Computed values

| compound | symmetry | case | method | remark | result |
|---|---|---|---|---|---|
| Sr2Cu | Pnma, no. 62 | (010) face, t_film = 6.4 Å | DFT (r2SCAN) | doubtful | density of states within about 0.2 eV of the Fermi level 0.747 states/eV per atom |
| Nb4AlGeC2 | P-6m2, no. 187 | (11-20) face, t_film = 6.3 Å | DFT (PBEsol) | doubtful | density of states within about 0.2 eV of the Fermi level 0.621 states/eV per atom |
| UCoP2 | P4/nmm | (100) surface, 3.7 Å film | BEEF-vdW | - | density of states within about 0.2 eV of the Fermi level 1.454 states/eV per atom; spin polarisation near the Fermi level 64.75 %; largest spin moment on one atom 2.163 μB |
| TaW4Mo5 | P4/mmm, no. 123 | (101) face, t_film = 9.3 Å | hybrid DFT (HSE06) | doubtful | density of states within about 0.2 eV of the Fermi level 0.598 states/eV per atom |
| Pt4Pd4Bi | I4/mmm, no. 139 | (100) face, t_film = 4.2 Å | hybrid DFT (HSE06) | - | density of states within about 0.2 eV of the Fermi level 0.836 states/eV per atom |
| LaCuCoP2 | I-4m2, no. 119 | (100) face, t_film = 7.9 Å | DFT-LDA | - | density of states within about 0.2 eV of the Fermi level 0.685 states/eV per atom |
| NbCo | P63/mmc | (10-10) surface, 4.3 Å film | hybrid DFT (HSE06) | - | density of states within about 0.2 eV of the Fermi level 0.495 states/eV per atom; spin polarisation near the Fermi level 21.58 %; largest spin moment on one atom 1.977 μB |
| SrNiSi2 | R3m | (11-20) surface, 7.8 Å film | mBEEF | - | density of states within about 0.2 eV of the Fermi level 0.486 states/eV per atom |
| Y2Rh2Au | P4/mbm, no. 127 | - | hybrid DFT (HSE06) | - | density of states within about 0.2 eV of the Fermi level 0.399 states/eV per atom |
| Zr2VC | P6_3/mmc, no. 194 | - | hybrid DFT (HSE06) | - | density of states within about 0.2 eV of the Fermi level 0.497 states/eV per atom; spin polarisation near the Fermi level 5.01 %; largest spin moment on one atom 2.173 μB |
| ScIrCoSn | F-43m, no. 216 | (110) face, t_film = 6.7 Å | DFT (r2SCAN) | - | density of states within about 0.2 eV of the Fermi level 0.483 states/eV per atom; spin polarisation near the Fermi level 7.38 %; largest spin moment on one atom 1.540 μB |
| NiAs-type ScTe | P6_3/mmc, no. 194 | (11-20) face, t_film = 14.1 Å | r2SCAN+SOC | - | density of states within about 0.2 eV of the Fermi level 0.741 states/eV per atom |
| MgPtIn | - | (100)-oriented film, around 14 angstroms thick, outermost indium swapped out for tin | BEEF-vdW | - | density of states within about 0.2 eV of the Fermi level 0.396 states/eV per atom |
| SrTiSn3 | P63/mmc | (11-20) surface, 13.8 Å film | r2SCAN+SOC | - | density of states within about 0.2 eV of the Fermi level 0.626 states/eV per atom |
| Ca2FeN2 | C2/m, no. 12 | - | DFT (r2SCAN) | not the ground state | density of states within about 0.2 eV of the Fermi level 0.207 states/eV per atom; spin polarisation near the Fermi level -46.67 %; largest spin moment on one atom 1.723 μB |
| Ca3NiIn3Ge2 | P-62m, no. 189 | (10-10) face, t_film = 18.9 Å | hybrid DFT (HSE06) | - | density of states within about 0.2 eV of the Fermi level 0.359 states/eV per atom |
| Ta8Sn | I4/mmm, no. 139 | (100) face, t_film = 19.6 Å | hybrid DFT (HSE06) | - | density of states within about 0.2 eV of the Fermi level 0.730 states/eV per atom |
| YNb2Ru3 | P4/mmm, no. 123 | - | MS1 | - | density of states within about 0.2 eV of the Fermi level 0.800 states/eV per atom |
| Ni3In | P63/mmc | - | PBEsol+SOC | - | density of states within about 0.2 eV of the Fermi level 1.149 states/eV per atom; largest spin moment on one atom 0.163 μB; largest orbital moment on one atom, in size 0.013 μB |
| RhAuIn4 | - | (101) film, about 7 Å thick ({111} on the underlying cubic axes), with Al for the outermost In | DFT (r2SCAN) | doubtful | density of states within about 0.2 eV of the Fermi level 0.568 states/eV per atom |
| CaPtAl | Pbcm, no. 57 | (010) face, t_film = 11.3 Å | BEEF-vdW | doubtful | density of states within about 0.2 eV of the Fermi level 0.468 states/eV per atom |
| MgSc2Se | R-3m | (11-20) surface, 7.2 Å film | r2SCAN+D3(BJ)-ATM | - | density of states within about 0.2 eV of the Fermi level 0.786 states/eV per atom |
| Sc2Cu2Zn | P4/mbm, no. 127 | - | WC | - | density of states within about 0.2 eV of the Fermi level 0.946 states/eV per atom |
| Zr3O2 | R-3c, no. 167 | (10-11) face, t_film = 6.9 Å | DFT (r2SCAN) | - | density of states within about 0.2 eV of the Fermi level 0.680 states/eV per atom |
| Y3Co2Zn | P4/mmm | - | PBEsol+SOC | - | density of states within about 0.2 eV of the Fermi level 0.627 states/eV per atom; largest spin moment on one atom 0.561 μB; largest orbital moment on one atom, in size 0.033 μB |
| SrAu3Sn3 | Pmmn, no. 59 | (001) face, t_film = 9.5 Å | hybrid DFT (HSE06) | doubtful | density of states within about 0.2 eV of the Fermi level 0.271 states/eV per atom |
| SrCaAg | I4mm | - | EV93 | - | density of states within about 0.2 eV of the Fermi level 0.913 states/eV per atom; mean Fermi velocity 3.986 10⁵ m/s |
| Mo3Ru5 | P-6m2, no. 187 | - | HISS | - | density of states within about 0.2 eV of the Fermi level 0.679 states/eV per atom |
| PdSn | P6_3/mmc, no. 194 | (10-10) face, t_film = 10.6 Å | HISS | - | density of states within about 0.2 eV of the Fermi level 0.401 states/eV per atom |
| Co3Ni | Pm-3m, no. 221 | (111) face, t_film = 10.0 Å | rev-vdW-DF2 | - | density of states within about 0.2 eV of the Fermi level 1.150 states/eV per atom; largest spin moment on one atom 1.685 μB |
| BaPt2Ga2 | - | (100)-oriented film, around 9 angstroms thick, outermost gallium swapped out for aluminum | DFT (r2SCAN) | - | density of states within about 0.2 eV of the Fermi level 0.450 states/eV per atom |
| Ca3Au4Ge2 | C2/m, no. 12 | - | optB88-vdW | - | density of states within about 0.2 eV of the Fermi level 0.438 states/eV per atom |